| Crystal | Symmetry | System | Method | Remark | Result |
|---|---|---|---|---|---|
| reduced-density amorphous InGaZnO₄ (ρ = 4.75 g cm⁻³) | - | In atom (bonded to 6 O; 2.83 Å from the defect) at interstitial H (charge +1; as a hydroxyl; nearest metals Zn at 2.5 Å, In at 2.6 Å, Zn at 2.6 Å, In at 2.8 Å and In at 3.0 Å) | r2SCAN meta-GGA | such values missed their lab check, which had only other elements; a learned potential made the glass | quadrupole coupling constant C_Q of ¹¹⁵In 131 MHz; electric-field-gradient (EFG) asymmetry η 0.47 |
| gaseous Si(nPr)4 | - | - | PBE0-D3(BJ) | - | dipole moment of the molecule, μ 0.00 D; E_HOMO -7.63 eV; calculated energy difference between the LUMO and the HOMO 7.41 eV; ZPE 989.4 kJ/mol; standard entropy S° at 298 K 581 J/(mol K); ω of the strongest IR band (harmonic) 3113 cm⁻¹ |
| 4H-SiC | P63mc | interstitial Si, 4H polytype, charge +3, spin 1/2, about C3v symmetry | HSE06 hybrid DFT | this charge is never the stable one | total net spin on carbon atoms 0.40 electrons; total net spin on silicon atoms 0.60 electrons |
| gas-phase dissociative electron attachment e⁻ + Ge(NMe2)3 → Ge(NMe2)2⁻ + NMe2 | - | - | ωB97M-V//ωB97X-D3(BJ) | not checked against measurements | thermochemical onset at 0 K 0.97 eV |
| third transition state in the aqueous cleavage of the Si-O bond of Si(OH)2F-OH by HF2⁻ | - | 3 further explicit waters, etchant at 1 mol/L, associative path; at this point: Si-O breaks | ωB97M-V/SMD//B3LYP-D4 | - | WBI of the Si–O bond to the leaving group 0.26; central Si atomic charge (IAO) 1.99 e; IAO partial charge of the leaving oxygen atom -0.75 e |
| boron at the coincidence-lattice interface of rhodium (111) with the (0001) face of β-phase Si₃N₄ | - | one solute atom per 1.56 nm², matched at 25:3 surface cells, rotated by 30°, Si3N4 strained by 2% and 2% | RPBE | the same calculation in r2SCAN missed its lab check; an idealized interface, with no sites tried inside the Si3N4; includes a transfer of charge that parted faces wouldn't have | free-surface minus interface segregation energy per solute atom (Rice-Wang, negative = embrittling), with the solute on the Si₃N₄ fracture surface 0.93 eV |
| gaseous HfF2 | - | name: hafnium difluoride | ωB97M-V//ωB97X-D3(BJ) | not checked against measurements; the spin-orbit correction may lower a closed shell slightly too much | vertical ionization potential 8.05 eV; IE_ad 7.78 eV; E(neutral) − E(anion) with both at the neutral equilibrium geometry 0.65 eV; adiabatic electron affinity (AEA) 0.79 eV |
| hydroxylated monoclinic ZrO₂ (1̄11) surface with a bridging OH density of 4.5 nm⁻² | - | MoCl5 adsorbed on a full inhibitor layer of butylphosphonic acid (bound by BuPO3H2 + OH* → PC4H10O3* + H2O; 4.5 per nm²), less one molecule per cell,, 1.33 nm² cell | optB88-vdW//r2SCAN+rVV10 | not checked against measurements; the reference layer relaxed to a lower form | molecular E_ads, negative for exothermic adsorption -0.91 eV |
| amorphous Ta₄N₅ with one added Re atom | - | relaxed from the largest voids, mean over sites | r2SCAN meta-GGA | not checked against measurements; a learned potential made the glass; the glass settled further at some sites | dissolution energy relative to bulk Re 1.66 eV |
| bare, unpassivated (110) RuAl | - | surface Ru atom (bonded to 6 Al and 4 Ru, and to Cl of the adsorbate; 0.1 Å above the adsorbate-free surface's top heavy atom; one of 2 alike) beside intact adsorbed SiCl4, coverage 1.00 per nm² | PBEsol ΔSCF on r2SCAN+rVV10 geometries | its lab check passed, but had no case like this; at best metastable, as a reacted form is lower | Ru 3d5/2 relative binding energy (substrate line set to zero) 0.00 eV |
| H_i in a-In-Ga-Zn-O (In:Ga:Zn = 2:1:2) | - | 161-atom sample no. 4, Fermi level at the conduction band minimum, against ½H2 | DD-PBE0 | a learned potential made the glass; not checked against measurements | ΔEf(q = -1) at the lowest-energy site, with q = -1 limited to the hydride 0.49 eV |
| surface step Al(CH₃)₃Cl* + Rh(PF₃)₂* → Rh(CH₃)(PF₃)₂* + Al(CH₃)₂Cl* on the Al/Rh-terminated (110) face of RhAl | - | - | RPBE//rev-vdW-DF2 | a pose with a barely broken bond is lower; only an estimate, as no saddle converged; further bonds break past the saddle | ETS − EIS, with the reactants adsorbed separately as the initial state 1.51 eV |